trigonal SrZr(AsO₄)₂ (P3̄m1, No. 164) by DFT (r2SCAN) -> Zr 4d electron count per atom (filled states) 1.7, mean energy of the filled zirconium 4d states measured from the valence band edge -3.85 eV, As 4s electron count per atom (filled states) 0.5, mean energy of the filled arsenic 4s states measured from the valence band edge -8.38 eV, As 4p electron count per atom (filled states) 1.1, mean energy of the filled arsenic 4p states measured from the valence band edge -4.63 eV
monoclinic Li₃Sc₂HfS₆ (C2/m, No. 12) by DFT (r2SCAN) -> Sc 3d electron count per atom (filled states) 1.7, Hf 5d electron count per atom (filled states) 2.7, S 3p electron count per atom (filled states) 4.9, normalized first moment of the occupied S 3p projected density of states about EF -4.55 eV
tetragonal Mg₃Pd₂Cu (P4/mmm, No. 123) by DFT (r2SCAN) -> Pd 4d electron count per atom (filled states) 9.7, normalized first moment of the occupied Pd 4d projected density of states about EF -3.26 eV, Cu 3d electron count per atom (filled states) 9.9, normalized first moment of the occupied Cu 3d projected density of states about EF -3.08 eV
rhombohedral Na₂Li₅Sn₄ (R3̄m, No. 166) by DFT (r2SCAN) -> Sn 5s electron count per atom (filled states) 1.6, normalized first moment of the occupied Sn 5s projected density of states about EF -7.07 eV, Sn 5p electron count per atom (filled states) 3.3, normalized first moment of the occupied Sn 5p projected density of states about EF -1.95 eV
Pd14PtSe (Amm2) by DFT (r2SCAN) -> Pd 4d electron count per atom (filled states) 9.3, normalized first moment of the occupied Pd 4d projected density of states about EF -2.53 eV, Pt 5d electron count per atom (filled states) 9.0, normalized first moment of the occupied Pt 5d projected density of states about EF -2.91 eV, Se 4p electron count per atom (filled states) 4.0, normalized first moment of the occupied Se 4p projected density of states about EF -5.69 eV
hexagonal CrMoSe₂S₂ (P6̄m2, No. 187) by r2SCAN+rVV10 -> S 3p electron count per atom (filled states) 4.3, mean energy of the filled sulfur 3p states measured from the valence band edge -3.81 eV
NaCl-type PaP by DFT (r2SCAN) -> Pa 6d electron count per atom (filled states) 3.0, Pa 5f electron count per atom (filled states) 1.6, normalized first moment of the occupied Pa 5f projected density of states about EF -1.27 eV, P 3p electron count per atom (filled states) 3.3, normalized first moment of the occupied P 3p projected density of states about EF -3.37 eV
orthorhombic BaIr₂Ga₂ (Fddd, No. 70) by DFT (r2SCAN) -> Ga 4p electron count per atom (filled states) 2.2, normalized first moment of the occupied Ga 4p projected density of states about EF -2.96 eV
cubic TiMnRuIr (F4̄3m, No. 216) by DFT (r2SCAN) -> Ir 5d electron count per atom (filled states) 8.0, normalized first moment of the occupied Ir 5d projected density of states about EF -3.35 eV
cubic Tb₃Ir₄Ge₁₃ (Pm3̄n, No. 223) by DFT (r2SCAN) -> Ge 4p electron count per atom (filled states) 2.6, normalized first moment of the occupied Ge 4p projected density of states about EF -3.75 eV
orthorhombic Y₅As₄S (Immm, No. 71) by DFT (r2SCAN) -> Y 4d electron count per atom (filled states) 2.0, As 4s electron count per atom (filled states) 1.5, normalized first moment of the occupied As 4s projected density of states about EF -11.07 eV, As 4p electron count per atom (filled states) 4.0, normalized first moment of the occupied As 4p projected density of states about EF -2.98 eV, S 3p electron count per atom (filled states) 4.8
orthorhombic C₁₀H₄AgN₂S₈ (Pnnm, No. 58) by r2SCAN+rVV10 -> Ag 4d electron count per atom (filled states) 9.7, normalized first moment of the occupied Ag 4d projected density of states about EF -3.52 eV, C 2p electron count per atom (filled states) 2.6, normalized first moment of the occupied C 2p projected density of states about EF -6.06 eV, N 2p electron count per atom (filled states) 3.6, normalized first moment of the occupied N 2p projected density of states about EF -3.72 eV
monoclinic Y₂Zr₃Ni₂ (C2/m, No. 12) by DFT (r2SCAN) -> Y 4d electron count per atom (filled states) 2.1, normalized first moment of the occupied Y 4d projected density of states about EF -1.44 eV, Zr 4d electron count per atom (filled states) 3.1, normalized first moment of the occupied Zr 4d projected density of states about EF -1.62 eV, Ni 3d electron count per atom (filled states) 8.8, normalized first moment of the occupied Ni 3d projected density of states about EF -2.45 eV
tetragonal PbSnF₄ by r2SCAN+rVV10 -> Pb 6s electron count per atom (filled states) 1.9, mean energy of the filled lead 6s states measured from the valence band edge -5.75 eV, Pb 6p electron count per atom (filled states) 0.7, mean energy of the filled lead 6p states measured from the valence band edge -4.67 eV, Sn 5s electron count per atom (filled states) 1.6, mean energy of the filled tin 5s states measured from the valence band edge -3.20 eV
tetragonal RhPd₃Pt₄ (I4/mmm, No. 139) by DFT (r2SCAN) -> Rh 4d electron count per atom (filled states) 8.2, normalized first moment of the occupied Rh 4d projected density of states about EF -2.65 eV, Pd 4d electron count per atom (filled states) 9.2, normalized first moment of the occupied Pd 4d projected density of states about EF -2.91 eV, Pt 5d electron count per atom (filled states) 8.9, normalized first moment of the occupied Pt 5d projected density of states about EF -3.30 eV
orthorhombic Dy₃ReO₇ (C222₁, No. 20) by DFT (r2SCAN) -> Dy 5d electron count per atom (filled states) 1.2, mean energy of the filled dysprosium 5d states measured from the valence band edge -4.52 eV, Re 5d electron count per atom (filled states) 4.3, mean energy of the filled rhenium 5d states measured from the valence band edge -4.75 eV, O 2p electron count per atom (filled states) 4.9, mean energy of the filled oxygen 2p states measured from the valence band edge -4.18 eV
tetragonal Sr₂BiFeO₆ (I4/m, No. 87) by r2SCAN+U -> O 2p electron count per atom (filled states) 5.2, mean energy of the filled oxygen 2p states measured from the valence band edge -2.45 eV
monoclinic RaSn₂O₂(OH)₂ (P2₁/m, No. 11) by r2SCAN+rVV10 -> H 1s electron count per atom (filled states) 0.3, mean energy of the filled hydrogen 1s states measured from the valence band edge -6.89 eV
orthorhombic PtSnSe (Pca2₁, No. 29) by DFT (r2SCAN) -> Pt 5d electron count per atom (filled states) 8.8, mean energy of the filled platinum 5d states measured from the valence band edge -3.39 eV, Sn 5s electron count per atom (filled states) 1.5, mean energy of the filled tin 5s states measured from the valence band edge -7.18 eV, Sn 5p electron count per atom (filled states) 2.3, mean energy of the filled tin 5p states measured from the valence band edge -3.37 eV
Na2Y2HfS6 (C2/m) by DFT (r2SCAN) -> Y 4d electron count per atom (filled states) 1.8, Hf 5d electron count per atom (filled states) 2.5, S 3p electron count per atom (filled states) 4.8, mean energy of the filled sulfur 3p states measured from the valence band edge -1.73 eV
WPd2Au (P4/mmm) by DFT (r2SCAN) -> W 5d electron count per atom (filled states) 4.8, normalized first moment of the occupied W 5d projected density of states about EF -2.97 eV, Pd 4d electron count per atom (filled states) 9.2, normalized first moment of the occupied Pd 4d projected density of states about EF -3.39 eV, Au 5d electron count per atom (filled states) 9.7, normalized first moment of the occupied Au 5d projected density of states about EF -4.25 eV
monoclinic Ca₂Co₃Ge₅ (C2/c, No. 15) by DFT (r2SCAN) -> Co 3d electron count per atom (filled states) 8.0, normalized first moment of the occupied Co 3d projected density of states about EF -1.65 eV, Ge 4s electron count per atom (filled states) 1.5, normalized first moment of the occupied Ge 4s projected density of states about EF -8.76 eV, Ge 4p electron count per atom (filled states) 3.1, normalized first moment of the occupied Ge 4p projected density of states about EF -3.35 eV
tetragonal CdBi₂ (I4/mmm, No. 139) by r2SCAN+rVV10 -> Cd 4d electron count per atom (filled states) 10, normalized first moment of the occupied Cd 4d projected density of states about EF -9.17 eV, Bi 6s electron count per atom (filled states) 1.9, normalized first moment of the occupied Bi 6s projected density of states about EF -11.01 eV, Bi 6p electron count per atom (filled states) 3.4, normalized first moment of the occupied Bi 6p projected density of states about EF -2.81 eV
La2Pt7 (R-3m) by DFT (r2SCAN) -> La 5d electron count per atom (filled states) 2.1, normalized first moment of the occupied La 5d projected density of states about EF -3.41 eV, La 4f electron count per atom (filled states) 0.2, normalized first moment of the occupied La 4f projected density of states about EF -2.42 eV, Pt 5d electron count per atom (filled states) 8.9, normalized first moment of the occupied Pt 5d projected density of states about EF -3.42 eV
trigonal Zn₂MnTe₃ (P3m1, No. 156) by r2SCAN+rVV10 -> Te 5p electron count per atom (filled states) 5.0, mean energy of the filled tellurium 5p states measured from the valence band edge -2.48 eV
FeIr3 (C2/m) by DFT (r2SCAN) -> Fe 3d electron count per atom (filled states) 6.5, normalized first moment of the occupied Fe 3d projected density of states about EF -3.52 eV, Ir 5d electron count per atom (filled states) 7.9, normalized first moment of the occupied Ir 5d projected density of states about EF -3.78 eV
trigonal Bi₃AuSe₂ (P3̄m1, No. 164) by r2SCAN+rVV10 -> Se 4p electron count per atom (filled states) 4.5, normalized first moment of the occupied Se 4p projected density of states about EF -2.64 eV
La8NiIr5 (I-4) by DFT (r2SCAN) -> Ir 5d electron count per atom (filled states) 8.1, normalized first moment of the occupied Ir 5d projected density of states about EF -2.32 eV
monoclinic Sr₂InSn₃ (Cm, No. 8) by DFT (r2SCAN) -> Sn 5p electron count per atom (filled states) 3.0, normalized first moment of the occupied Sn 5p projected density of states about EF -2.61 eV
triclinic RbAg₂NbBr₈ (P1̄, No. 2) by r2SCAN+rVV10 -> Rb 4p electron count per atom (filled states) 6.0, mean energy of the filled rubidium 4p states measured from the valence band edge -10.39 eV, Ag 4d electron count per atom (filled states) 9.9, mean energy of the filled silver 4d states measured from the valence band edge -2.72 eV, Nb 4d electron count per atom (filled states) 3.6, Br 4p electron count per atom (filled states) 5.4
monoclinic Na₂Ni₃(PO₄)₂(OH)₂ (C2/m, No. 12) by r2SCAN+U -> O 2p electron count per atom (filled states) 5.1, mean energy of the filled oxygen 2p states measured from the valence band edge -3.46 eV
orthorhombic Ba₄Bi₃O₁₁ (Amm2, No. 38) by DFT (r2SCAN) -> O 2p electron count per atom (filled states) 5.1, normalized first moment of the occupied O 2p projected density of states about EF -2.76 eV